Simulation summary

| formula | space group | system | theory | r2SCAN Boltzmann-transport lattice thermal conductivity κ_l along the best-conducting direction at room temperature [W/m·K] | isotopically pure average lattice thermal conductivity at room temperature (r2SCAN, BTE) [W/m·K] | 4ph scattering rate Γ_4ph normalised by the total rate for heat-carrying modes at room temperature (BTE with r2SCAN force constants) [%] | phonon MFP at 50% of cumulative κ_L at room temperature from the Boltzmann transport equation with r2SCAN [nm] | lattice thermal conductivity κ_a at room temperature from r2SCAN BTE calculations [W/m·K] | lattice contribution to the thermal conductivity along b at room temperature (Boltzmann transport, r2SCAN meta-GGA) [W/m·K] |
|---|---|---|---|---|---|---|---|---|---|
| SrZn2O3 | Cmc21 | temperature: 300, grain: 20 | r²SCAN | 5.29 | 4.50 | 8.6 | 14.6 | 3.46 | 4.60 |